DFT results

triclinic BaSi₇P₁₀ (P1) by r2SCAN -> temperature derivative of the energy gap at 300 K -0.32 meV/K, zero-point renormalisation (ZPR) of E_g -75 meV, E_g(300 K) − E_g(static lattice) -135 meV, temperature-induced bandgap shift from 0 K to 300 K -60 meV, mean ε_∞ 10.00
Ag2ZnSnS4 (I-4) by r2SCAN -> electron-phonon contribution to the band gap temperature coefficient at 300 K (fixed lattice) -0.11 meV/K, electron-phonon zero-point renormalization of the band gap (fixed lattice) -67 meV, explicit electron-phonon contribution to the E_g shift at 300 K (zero-point plus thermal) -73 meV
cubic MgSc₂Te₄ (Fd-3m) by r2SCAN -> temperature derivative of the energy gap at 300 K -0.06 meV/K, zero-point renormalisation (ZPR) of E_g -39 meV, E_g(300 K) − E_g(static lattice) -47 meV, temperature-induced bandgap shift from 0 K to 300 K -8 meV, mean ε_∞ 8.30
scheelite-type strontium molybdate by r2SCAN -> dE_g/dT due to thermal expansion at 300 K 0.02 meV/K, ΔE_g from zero-point lattice expansion 2 meV, thermal expansion (TE) correction to the static-lattice bandgap at 300 K 5 meV
wurtzite ZnTe (P63mc) by r2SCAN -> electron-phonon contribution to the band gap temperature coefficient at 300 K (fixed lattice) -0.33 meV/K, electron-phonon zero-point renormalization of the band gap (fixed lattice) -36 meV, explicit electron-phonon contribution to the E_g shift at 300 K (zero-point plus thermal) -117 meV
orthorhombic barium disilicate (Pnma) by r2SCAN -> temperature derivative of the energy gap at 300 K -1.57 meV/K, zero-point renormalisation (ZPR) of E_g -694 meV, E_g(300 K) − E_g(static lattice) -1005 meV, temperature-induced bandgap shift from 0 K to 300 K -311 meV, mean ε_∞ 2.60
θ-Al2O3 (C2/m) by r2SCAN -> dE_g/dT due to thermal expansion at 300 K -0.16 meV/K, ΔE_g from zero-point lattice expansion -91 meV, thermal expansion (TE) correction to the static-lattice bandgap at 300 K -112 meV
1T-platinum(IV) sulfide by r2SCAN -> electron-phonon contribution to the band gap temperature coefficient at 300 K (fixed lattice) -0.31 meV/K, electron-phonon zero-point renormalization of the band gap (fixed lattice) -50 meV, explicit electron-phonon contribution to the E_g shift at 300 K (zero-point plus thermal) -114 meV
alpha-lithium nitridovanadate by r2SCAN -> electron-phonon contribution to the band gap temperature coefficient at 300 K (fixed lattice) -0.26 meV/K, electron-phonon zero-point renormalization of the band gap (fixed lattice) -358 meV, explicit electron-phonon contribution to the E_g shift at 300 K (zero-point plus thermal) -390 meV
chalcopyrite silver aluminium sulfide by r2SCAN -> temperature derivative of the energy gap at 300 K -0.50 meV/K, zero-point renormalisation (ZPR) of E_g -156 meV, E_g(300 K) − E_g(static lattice) -245 meV, temperature-induced bandgap shift from 0 K to 300 K -89 meV, mean ε_∞ 5.30
rhombohedral AlSiP (R3m) by r2SCAN -> dE_g/dT due to thermal expansion at 300 K 0.01 meV/K, ΔE_g from zero-point lattice expansion 5 meV, thermal expansion (TE) correction to the static-lattice bandgap at 300 K 6 meV
orthorhombic yttrium trifluoride by r2SCAN -> dE_g/dT due to thermal expansion at 300 K -0.34 meV/K, ΔE_g from zero-point lattice expansion -61 meV, thermal expansion (TE) correction to the static-lattice bandgap at 300 K -142 meV
aluminum antimonide by r2SCAN -> dE_g/dT due to thermal expansion at 300 K 0.01 meV/K, ΔE_g from zero-point lattice expansion 5 meV, thermal expansion (TE) correction to the static-lattice bandgap at 300 K 5 meV
magnesia by r2SCAN -> dE_g/dT due to thermal expansion at 300 K -0.34 meV/K, ΔE_g from zero-point lattice expansion -120 meV, thermal expansion (TE) correction to the static-lattice bandgap at 300 K -171 meV
GaAl3N4 (Pmn21) by r2SCAN -> electron-phonon contribution to the band gap temperature coefficient at 300 K (fixed lattice) -0.37 meV/K, electron-phonon zero-point renormalization of the band gap (fixed lattice) -328 meV, explicit electron-phonon contribution to the E_g shift at 300 K (zero-point plus thermal) -383 meV
monoclinic Li₂In₂SiS₆ (Cc) by r2SCAN -> temperature derivative of the energy gap at 300 K -0.84 meV/K, zero-point renormalisation (ZPR) of E_g -201 meV, E_g(300 K) − E_g(static lattice) -368 meV, temperature-induced bandgap shift from 0 K to 300 K -167 meV, mean ε_∞ 4.70